## reaction Ir(C2H4)2(Cp)* → Ir(cyclo[CCHCHCHCH])(C2H4)2* + H* on Ir(111)
RPBE//rev-vdW-DF2 results
remark: the barrier may be too low, as DFT didn't follow the whole path; no saddle, as the path falls straight to the products
top of the proposed energy profile, with the gas-phase reactant as the zero of energy: 0.68 eV

## ZnBr₂* → ZnBr* + Br* on Mo(110)
optB88-vdW//rev-vdW-DF2 results
remark: the same calculation in rev-vdW-DF2 missed its lab check; no saddle, as the path falls straight to the products; a reactant or product has no intact minimum
top of the proposed energy profile, with the gas-phase reactant as the zero of energy: -2.76 eV

## the reaction SiH3OC(CH3)(CHC(CH3)(O))* → acac* + SiH3* on Rh(111), acac: acetylacetonate
r²SCAN+rVV10//rev-vdW-DF2 results
remark: the same calculation in rev-vdW-DF2 missed its lab check; the barrier may be far too high, as the path may not begin at the reactant's lowest pose; it probably has a faster way to split; no saddle was found on the path; the slab's lower magnetic state isn't used; a reactant or product has no intact minimum; further bonds break past the saddle
top of the proposed energy profile, with the gas-phase reactant as the zero of energy: -1.14 eV

## reaction Ru(PhEt)(chd)* → Ru(PhEt)* + chd* on Ru(0001) precovered with 5.0 H per nm², 1.59 nm² cell, PhEt: ethylbenzene, chd: 1,3-cyclohexadiene
RPBE//rev-vdW-DF2 results
remark: the search may have missed a lower arrangement of the layer; no saddle, and the path may rise further
top of the proposed energy profile, with the gas-phase reactant as the zero of energy: 4.11 eV

## SiBr₂* dissociation to SiBr* and Br* on C54-phase TiSi₂(131) with mixed Si/Ti termination (indexed with a < b < c)
r²SCAN+rVV10//rev-vdW-DF2 results
remark: the same calculation in rev-vdW-DF2 missed its lab check; no saddle, as the path falls straight to the products; a reactant or product has no intact minimum
top of the proposed energy profile, with the gas-phase reactant as the zero of energy: -4.10 eV

## WOBr₄* → WOBr₃* + Br* on W(110)
optB88-vdW//rev-vdW-DF2 results
remark: the same calculation in rev-vdW-DF2 missed its lab check; no saddle, as the path falls straight to the products; a reactant or product has no intact minimum
top of the proposed energy profile, with the gas-phase reactant as the zero of energy: -5.30 eV

## reaction Ru(C6H6)(chd)* → Ru(C6H6)* + chd* on Al-terminated RuAl(100), chd: 1,3-cyclohexadiene
RPBE//rev-vdW-DF2 results
remark: a lower path, on which other bonds change too, may exist; a much lower path may exist; no saddle, and the path may rise further
top of the proposed energy profile, with the gas-phase reactant as the zero of energy: 3.99 eV

## the reaction Al(CH3)3* → Al(CH3)2* + CH3* on Al/Ni-terminated NiAl(110) precovered with 12.8 Al per nm², 0.94 nm² cell
RPBE//rev-vdW-DF2 results
remark: no saddle, as the path falls straight to the products; a reactant or product has no intact minimum
top of the proposed energy profile, with the gas-phase reactant as the zero of energy: -0.33 eV

## reaction Br2* → 2 Br* on Si-terminated hexagonal MoSi2(10-11)
r²SCAN+rVV10//rev-vdW-DF2 results
remark: the same calculation in rev-vdW-DF2 missed its lab check; no saddle, as the path falls straight to the products; a reactant or product has no intact minimum
top of the proposed energy profile, with the gas-phase reactant as the zero of energy: -0.98 eV